| Compound | Space group | System | Functional | Remark | Result |
|---|---|---|---|---|---|
| Mg<sub>4</sub>Pt<sub>2</sub>GaGe | - | slab model of the (11-20) surface, thickness: approx. 11 Å, indexing: ordered cell, substitution: Hg for outermost Mg | WC | doubtful | density of states within about 0.2 eV of the Fermi level 0.341 states/eV per atom |
| NbW | P4/nmm | (001) surface, 6.5 Å film | TM | - | density of states within about 0.2 eV of the Fermi level 1.663 states/eV per atom |
| La<sub>2</sub>AgCu (110) surface | Pmc2<sub>1</sub>, No. 26 | thickness t = 7.3 Å | r2SCAN | - | density of states within about 0.2 eV of the Fermi level 1.041 states/eV per atom |
| NiAu<sub>4</sub>Ag | P4/mmm, No. 123 | - | mBEEF | - | density of states within about 0.2 eV of the Fermi level 0.480 states/eV per atom |
| Cr<sub>3</sub>C<sub>2</sub> | R-3c, No. 167 | - | PBEsol | - | density of states within about 0.2 eV of the Fermi level 1.160 states/eV per atom |
| Au<sub>2</sub>Ag<sub>3</sub>Zn<sub>6</sub> (100) surface | C2/m, No. 12 | thickness t = 6.2 Å | PBEsol | doubtful | density of states within about 0.2 eV of the Fermi level 0.268 states/eV per atom |
| Fe<sub>2</sub>Pd<sub>8</sub>Au (110) surface | C2/m, No. 12 | thickness t = 11.2 Å | HSE12 | - | density of states within about 0.2 eV of the Fermi level 0.240 states/eV per atom; spin polarisation near the Fermi level -25.71 %; largest spin moment on one atom 3.942 μB |
| BaPdSn<sub>3</sub> (100) surface | I4mm, No. 107 | thickness t = 9.8 Å | r2SCAN+SOC | doubtful | density of states within about 0.2 eV of the Fermi level 0.419 states/eV per atom |
| Ca2Pd6Sn | P-3m1 | (0001) surface, 11.9 Å film | r2SCAN+D3(BJ)+SOC | - | density of states within about 0.2 eV of the Fermi level 0.262 states/eV per atom |
| UV<sub>2</sub>O<sub>6</sub> (11-20) surface | P-31m, No. 162 | thickness t = 7.4 Å | PBEsol | doubtful | density of states within about 0.2 eV of the Fermi level 0.829 states/eV per atom; spin polarisation near the Fermi level 98.73 % |
| Au2AgZn | P4/mmm | (110) surface, 10.4 Å film | HSE06 | doubtful | density of states within about 0.2 eV of the Fermi level 0.188 states/eV per atom |
| Sc<sub>2</sub>PAs (11-20) surface | R-3m, No. 166 | thickness t = 9.4 Å | HISS | - | density of states within about 0.2 eV of the Fermi level 0.151 states/eV per atom |
| Pt<sub>5</sub>In | - | slab model of the (010) surface, with a thickness of about 12 Å | BLYP | - | density of states within about 0.2 eV of the Fermi level 0.966 states/eV per atom |
| Zr2CoGa | P21/m | - | HSE06 | - | density of states within about 0.2 eV of the Fermi level 0.486 states/eV per atom |
| BaPd<sub>2</sub>Ag<sub>4</sub> (100) surface | I4/mmm, No. 139 | thickness t = 10.5 Å | PBEsol | - | density of states within about 0.2 eV of the Fermi level 0.371 states/eV per atom |
| V<sub>2</sub>MoGe<sub>6</sub> (001) surface | C222, No. 21 | thickness t = 6.6 Å | LDA+SOC | - | density of states within about 0.2 eV of the Fermi level 1.004 states/eV per atom; largest spin moment on one atom 1.051 μB; largest orbital moment on one atom, in size 0.020 μB |